Simulation summary

According to RPBE//rev-vdW-DF2, cyclo[CCCHCHCHCH]* on Ru(10-15) (remark: the same calculation in rev-vdW-DF2 missed its lab check) has a ΔE_form (ref. CH4(g) and H2(g)) of 7.18 eV.
According to rev-vdW-DF2, a supported Co_5 cluster on bare GaN(10-10) (non-reacted adsorption configuration) (remark: the same calculation in r2SCAN+rVV10 missed its lab check; its magnetic state differs between methods) has an energy of the heaped or upright form less the flat-lying form of 0.51 eV.
At the DFT-HSE06 level, Ru incorporated on the Ti sublattice in tausonite (TiSrO3) shows a nearest-neighbour Ru–O distance, charge state -2 of 2.03 Å and a distance of the Ru atom from the lattice site, charge -2 of 0.00 Å.
According to LAK on r2SCAN geometries, an O atom (bonded to 1 In and 2 Ga; 3.02 Å from the defect) at an O vacancy holding one H (charge +1; as H on metal; the missing O was bonded to 1 Ga and 2 Zn; nearest metals Zn at 1.9 Å, Ga at 1.9 Å, Zn at 2.3 Å, Zn at 3.5 Å and In at 3.6 Å) in amorphous In-Ga-Zn-O (In:Ga:Zn = 1:1:4) (remark: such values missed their lab check; a learned potential made the glass) has a ¹⁷O C_Q of 4.82 MHz.
According to rev-vdW-DF2, the reaction TaBr5* + AlCl2* → TaBr4* + AlBrCl2* on Al-terminated Al3Ta(110) (remark: this method puts whole depositions too far uphill) has an energy change of the surface reaction, each species adsorbed on its own of -1.61 eV.
At the DFT-r2SCAN level, an O atom (bonded to 2 Ga and 1 Zn; 3.54 Å from the defect) at interstitial H (charge -1; as a hydroxyl; nearest metals Ga at 2.5 Å, Ga at 2.5 Å, Zn at 2.6 Å, Zn at 3.0 Å and In at 3.3 Å) in InGaZnO4 in the amorphous state (remark: not checked against measurements; a learned potential made the glass; it may ionize in a larger cell; metals trap two of the electrons, and in HSE06 such forms are almost never as stable as charge +1; includes a lasting rearrangement of the glass; without the cell's charged background, about 0.2 eV higher per unit of positive charge; with the core hole its sign may differ) shows an initial-state O 1s core-level binding energy shift relative to the O average in the defect-free film of 0.07 eV and a change in the atom's initial-state O 1s binding energy on introducing the defect of -0.36 eV.
At the DFT-r2SCAN level, P on Al's site in wurtzite AlN (space group P63mc) (charge +2, atom: N with 1 P at 1.69 Å and 3 Al at 2.01 Å, 1.7 Å from the defect) shows a QTAIM atomic charge of N in the ground state of -2.27 e and a Δq_Bader(N) relative to the pristine bulk of 0.13 e.
At the DFT-HSE06 level, O at an interstitial site in amorphous Ga-Zn oxide (Ga:Zn = 1:1 at. ratio) (at a site where it rests at charge 0 as a peroxide ion, with O bonded to Ga at 1.98 Å, Zn at 2.15 Å, and O bonded to Ga at 1.92 Å, Zn at 1.98 Å, Zn at 2.15 Å) (remark: a learned potential made the glass; not checked against measurements, and a related check on crystals missed; the RPA puts such levels lower in energy; one site in one model) shows a (−2/0) charge transition level below the CBM of 1.32 eV.
At the r2SCAN on r2SCAN+rVV10 geometries level, a C atom (in CO2; bonded to 2 O, and to O of the surface) of reacted CO2 (turned into CHO3 (with OH from the slab, on Hf)) on am-HfO2 with a surface OH concentration of 6.7 per nm² (coverage 0.84 × 10¹⁴ cm⁻²) (remark: one small patch, and a learned potential made the glass; other products may be lower; less sure, as electrons probably drifted into a level that the hole pulls down) shows a C Bader charge (core-hole state, incl. hole charge) of 1.01 e and an adsorbate's uptake of Bader electrons in response to core ionisation (overstates the charge transfer) of 0.87.
According to a collision-limit estimate on ωB97M-V//PBE0-D3(BJ) with Lindemann falloff, the gas-phase reaction CH3CH(CH3)CHC(CH3)CH3 → CH3CHCHC(CH3)CH3 + CH3 (remark: not checked against measurements) has a log k upper limit (base 10, k in s⁻¹) at 300 °C and 100 Pa N2 of -8.2.
At the PBEsol (partly with r2SCAN force constants) + T-matrix and Boltzmann transport level, As incorporated on the O sublattice in alpha-Al2O3 (q = +5, As relaxed off-site to a vacancy–interstitial-like geometry, no electron–phonon scattering, isotropic average) (remark: the same calculation in r2SCAN missed its lab check on dopants that give free carriers; the defect's scattering is probably a little low; rough, as it's largely extrapolated to long waves; rough, as an atom is too loosely held to be harmonic) shows a κL at 300 K with 1 × 10²¹ defects/cm³ of 6.57 W/(m·K).
According to ωB97M-V without VV10//ωB97X-D3(BJ), gaseous TeH(SMe) (name: hydrido(methanethiolato)tellurium) has an electric dipole moment of 1.42 D.